Calculations on Si-site Ni (Ni(Si)) in β-silicon carbide (3C polytype, charge -1, spin 3/2, about Td symmetry, nucleus: C with 3 Si at 1.85 Å and 1 Ni at 1.98 Å, 1.98 Å from the atom with the most spin, mean of 4 alike) with r2SCAN on HSE06 geometries (remark: in a test radical the isotropic part was over 25% off the all-electron value) yield a ¹³C isotropic hyperfine parameter a_iso of 18.2 MHz and a dipolar part of the ¹³C hyperfine interaction, (A∥ − A_iso)/2 of 6.35 MHz.
Calculations on substitutional Mo (Mo(C)) in carbon in Fd-3m (charge +1, spin 1/2, about C2v symmetry, nucleus: C with 4 C at 1.54 to 1.56 Å, 2.94 Å from the atom with the most spin, mean of 4 alike) with PBEsol on HSE06 geometries yield a ¹³C isotropic hyperfine parameter a_iso of 1.24 MHz, a dipolar part of the ¹³C hyperfine interaction, (A∥ − A_iso)/2 of 0.75 MHz and a spin density integrated over the atom's Voronoi cell of 0.003 electrons.
With r2SCAN on HSE06 geometries, we obtain for the complex formed by O-site C and Zr-site Hf (C(O)–Hf(Zr)) in baddeleyite (zirconia) (charge -1, spin 1/2, on the O site with 4 Zr at a mean 2.21 Å, about C1 symmetry, nucleus: C with 3 Zr at 2.17 to 2.27 Å and 1 Hf at 2.23 Å, part of the defect and with the most spin) (remark: this charge is never the stable one; in a test radical the isotropic part was over 25% off the all-electron value) a ¹³C isotropic hyperfine parameter a_iso of 73.7 MHz and a dipolar part of the ¹³C hyperfine interaction, (A∥ − A_iso)/2 of 59.6 MHz.
With DD-PBE0 on HSE06 geometries, we obtain for C on Si's site next to Te on Si's site in diamond cubic Si in Fd-3m (charge +1, spin 1/2, about C3v symmetry, nucleus: C with 3 Si at 1.92 Å, part of the defect and with the most spin) (remark: sensitive to the k-mesh; rough, as it's sensitive to the k-mesh) a ¹³C isotropic hyperfine parameter a_iso of 63.4 MHz and a dipolar part of the ¹³C hyperfine interaction, (A∥ − A_iso)/2 of 46.7 MHz.
Calculations on the complex formed by Si-site C and Si-site Ge (C(Si)–Ge(Si)) in β-silicon nitride in P63/m (charge -1, spin 1/2, about C1 symmetry, nucleus: C with 3 N at 1.43 to 1.45 Å, part of the defect and with the most spin) with DD-PBE0 on HSE06 geometries yield a ¹³C isotropic hyperfine parameter a_iso of 161 MHz, a dipolar part of the ¹³C hyperfine interaction, (A∥ − A_iso)/2 of 75.4 MHz and a spin density integrated over the atom's Voronoi cell of 0.618 electrons.